Simulation summary

Nb1 O8 Rb3 [I-42m], lattice fixed to that of K3NbO8
functional: r²SCAN
remark: doubtful
hole effective mass (harmonic mean over directions): 3.522 mₑ

β-Zn2V2O7 [C2/m], (010) biaxial strain, ε = +2%
functional: PBE+U
remark: doubtful
hole effective mass (harmonic mean over directions): 2.675 mₑ

Al1 La1 O6 Sc1 Y1 [R3], (10-10) biaxial strain, ε = +1.6%
functional: r²SCAN
remark: doubtful
hole effective mass (harmonic mean over directions): 1.747 mₑ

Se5 Te1 Zn6 [P3m1]
functional: r²SCAN
hole effective mass (harmonic mean over directions): 0.332 mₑ

Ba7 Ca1 O24 Zr8 [Pm-3m]
functional: GGA-PBE
remark: doubtful
hole effective mass (harmonic mean over directions): 1.246 mₑ

Bi1 Li2 S4 Sc1 [C2/m]
functional: GGA-PBE
hole effective mass (harmonic mean over directions): 0.711 mₑ

Hf1 O6 Pb2 Zr1 [Pmm2]
functional: GGA-PBE
remark: doubtful
hole effective mass (harmonic mean over directions): 0.557 mₑ

Ga3 In1 S1 Se3 [P3m1], under +1.5% shear between [11-20] and [0001]
functional: PBE+D3(BJ)
hole effective mass (harmonic mean over directions): 0.206 mₑ
strain energy E_s: 0.181 meV/atom
shear stress σ_s: 0.158 GPa

F2 O1 Ti1 [P4/mmm], pressurized to 1.5 GPa
functional: GGA-PBE
remark: doubtful
hole effective mass (harmonic mean over directions): 0.878 mₑ

Al2 O6 Sr1 Zr1 [P4/mmm]
functional: r²SCAN
hole effective mass (harmonic mean over directions): 0.820 mₑ

Al2 As2 Ga3 P3 [R3m], under +3% shear between [0001] and [1-100]
functional: GGA-PBEsol
hole effective mass (harmonic mean over directions): 0.226 mₑ
strain energy E_s: 2.375 meV/atom
shear stress σ_s: 1.185 GPa

Ba2 O9 Sr1 Ti3 [Cmmm], -1.2% axial strain in the [010] direction
functional: GGA-PBE
remark: doubtful
hole effective mass (harmonic mean over directions): 1.162 mₑ

In1 O3 Sc1 [P63/mmc]
functional: GGA-PBEsol
remark: doubtful
hole effective mass (harmonic mean over directions): 0.667 mₑ

Ca1 O2 Sr1 [R-3m], -1.2% axial strain in the [0001] direction
functional: GGA-PBE
hole effective mass (harmonic mean over directions): 0.861 mₑ
strain energy E_s: 1.118 meV/atom
uniaxial normal stress (compression negative): -1.860 GPa

Cu1 Lu3 S3 Te2 [P-62m], under biaxial strain of +3% in the (10-10) plane, other dimensions fixed
functional: GGA-PBE
remark: doubtful
hole effective mass (harmonic mean over directions): 0.769 mₑ

O4 Si1 Zr1 [C2], pressurized to 4 GPa
functional: GGA-PBEsol
remark: doubtful
hole effective mass (harmonic mean over directions): 2.892 mₑ

C2 Cs2 Pt1 [P-3m1]
functional: r²SCAN
remark: doubtful
hole effective mass (harmonic mean over directions): 0.374 mₑ

HfZr2TiO8 [I-42m], +0.8% uniaxial strain along [001]
functional: r²SCAN
hole effective mass (harmonic mean over directions): 1.732 mₑ

β-Li3Sb, (111) biaxial strain, ε = +2.4%
functional: GGA-PBE
hole effective mass (harmonic mean over directions): 0.282 mₑ
strain energy E_s: 5.319 meV/atom
mean biaxial stress (tension positive): 2.068 GPa

Al2 As5 B3 [C2]
functional: r²SCAN
hole effective mass (harmonic mean over directions): 0.238 mₑ

Ba2 O6 Ti1 Zr1 [P4/mmm], +1.5% axial strain in the [110] direction
functional: r²SCAN
remark: doubtful
hole effective mass (harmonic mean over directions): 1.343 mₑ

Cd1 O4 Zn3 [Pm], (001) biaxial strain, ε = +1.5%
functional: r²SCAN
hole effective mass (harmonic mean over directions): 0.414 mₑ

Ba1 O6 Sr1 Ti2 [Fm-3m], under +1.12% shear between [001] and [110]
functional: GGA-PBE
remark: doubtful
hole effective mass (harmonic mean over directions): 1.156 mₑ

AlGaPAs [Cm]
functional: GGA-PBEsol
hole effective mass (harmonic mean over directions): 0.213 mₑ

rhombohedral YOF
functional: GGA-PBE
hole effective mass (harmonic mean over directions): 2.683 mₑ

Br2 Cd1 Cl2 Zn1 [Cm], (100) biaxial strain, ε = +1%
functional: LDA
remark: doubtful
hole effective mass (harmonic mean over directions): 1.108 mₑ

Cd2 Cl3 P3 Zr2 [C2/m], lattice fixed to that of Cd2Ti2P3Cl3
functional: PBE+D3(BJ)
remark: doubtful
hole effective mass (harmonic mean over directions): 0.588 mₑ

Al1 Bi2 Fe1 O6 [R3]
functional: LDA
remark: doubtful
hole effective mass (harmonic mean over directions): 5.283 mₑ

Al1 B1 N2 [P3m1], (0001) biaxial strain, ε = -1.5%
functional: GLLB-SC
hole effective mass (harmonic mean over directions): 1.044 mₑ

MgHgHF3 [Cmcm]
functional: optB88-vdW
hole effective mass (harmonic mean over directions): 1.868 mₑ

Al3 Ga4 N8 Sc1 [Pm], -1% axial strain in the [100] direction
functional: GGA-PBEsol
hole effective mass (harmonic mean over directions): 0.746 mₑ
strain energy E_s: 0.920 meV/atom
uniaxial normal stress (compression negative): -2.536 GPa

Mo3 S8 W1 [Pmm2], (010) biaxial strain, ε = -0.8%
functional: rev-vdW-DF2
hole effective mass (harmonic mean over directions): 0.721 mₑ